According to r2SCAN, rhombohedral Li3In3Bi2 intermetallic in R-3m has a density of 5.94 g/cm³, an energy above competing phases of 3 meV/atom, a cohesive energy of 2.40 eV/atom and a states at Fermi level of 0.08 per eV per atom. According to PBEsol, hexagonal FeRu intermetallic in P63/mmc has a formation energy of 0.1 eV/atom.